Computed values

r2SCAN run on Ga3AlP2As2 (Amm2), -2.4% uniaxial strain along [010] (remark: doubtful: it includes the strain energy of another functional's geometry) finished: energy relative to the unstrained structure = 2.050 meV atom⁻¹
MACE-MPA-0 (machine-learned potential) run on tetragonal Ag2MnSnS4 (I-42m, No. 121), under biaxial strain of +1% in the (001) plane finished: energy relative to the unstrained structure = 0.543 meV atom⁻¹, average in-plane stress (tensile positive) = 0.350 GPa
PET-MAD-S 1.6 (machine-learned potential) run on β-Si3N4, under biaxial strain of +0.5% in the (10-10) plane finished: energy relative to the unstrained structure = 0.758 meV atom⁻¹, average in-plane stress (tensile positive) = 2.311 GPa
PBE run on c-BN, ε_[110] = -2.4%, uniaxial finished: energy relative to the unstrained structure = 9.982 meV atom⁻¹, stress along the uniaxial loading direction (positive for tension) = -22.75 GPa
MACE-MPA-0 (machine-learned potential) run on cubic BaHfAl4 (F-43m, No. 216), under biaxial strain of +1% in the (111) plane finished: energy relative to the unstrained structure = 1.721 meV atom⁻¹, average in-plane stress (tensile positive) = 1.308 GPa
PET-OMat-S (machine-learned potential) run on monoclinic WCrB8 (C2/m, No. 12), under biaxial strain of -3% in the (100) plane finished: energy relative to the unstrained structure = 30.40 meV atom⁻¹, average in-plane stress (tensile positive) = -21.40 GPa
PBE+D3(BJ) run on monoclinic In3AlSb3As (Pm, No. 6), ε_[010] = +2.4%, uniaxial finished: energy relative to the unstrained structure = 3.056 meV atom⁻¹, stress along the uniaxial loading direction (positive for tension) = 1.212 GPa
r2SCAN+D3(BJ) run on trigonal NbMoSe3Te (P3m1, No. 156), under biaxial strain of +2% in the (0001) plane finished: energy relative to the unstrained structure = 9.742 meV atom⁻¹, average in-plane stress (tensile positive) = 3.572 GPa
Vashishta (force field) run on 6H-SiC (P63mc), +0.8% biaxial strain in the (0001) plane finished: energy relative to the unstrained structure = 1.704 meV atom⁻¹, average in-plane stress (tensile positive) = 3.380 GPa
rigid-ion Morse (force field) run on theta-Al2O3, ε_[010] = +0.8%, uniaxial finished: energy relative to the unstrained structure = 0.548 meV atom⁻¹, stress along the uniaxial loading direction (positive for tension) = 2.377 GPa
PBE+D3(BJ) run on monoclinic TaW3S8 (Cm, No. 8), biaxially strained by +2% in the (100) plane, cell otherwise fixed finished: energy relative to the unstrained structure = 11.57 meV atom⁻¹, average in-plane stress (tensile positive) = 5.356 GPa
Stillinger-Weber (force field) run on monoclinic CdHgZn2S4 (Cm, No. 8), under biaxial strain of -3% in the (100) plane finished: energy relative to the unstrained structure = 17.47 meV atom⁻¹, average in-plane stress (tensile positive) = -3.954 GPa
PET-OMAD-S (machine-learned potential) run on monoclinic Ga2Al2N3As (Cm, No. 8), ε_[001] = +1.5%, uniaxial finished: energy relative to the unstrained structure = 1.715 meV atom⁻¹, stress along the uniaxial loading direction (positive for tension) = 2.701 GPa
PET-OMAD-S (machine-learned potential) run on orthorhombic TiSnS4 (Imma, No. 74), +2% [100] uniaxial strain, lateral dimensions fixed finished: energy relative to the unstrained structure = 2.351 meV atom⁻¹, stress along the uniaxial loading direction (positive for tension) = 1.740 GPa
r2SCAN run on orthorhombic NaCdSb (Pnma, No. 62), biaxially strained by +2.4% in the (100) plane, cell otherwise fixed finished: energy relative to the unstrained structure = 8.957 meV atom⁻¹, average in-plane stress (tensile positive) = 2.088 GPa
PET-OMat-S (machine-learned potential) run on rhombohedral ordered Si0.5Sn0.5 (R3m, No. 160), under biaxial strain of -0.5% in the (0001) plane finished: energy relative to the unstrained structure = 0.434 meV atom⁻¹, average in-plane stress (tensile positive) = -0.515 GPa